gas-phase DEA channel Mo(CO)(PF3) + e⁻ → Mo(CO)⁻ + PF3 by ωB97M-V//ωB97X-D3(BJ) (remark: not checked against measurements; a ground state's spin is unsure; spin-contaminated) -> thermochemical reaction threshold ΔE(0 K) 0.58 eV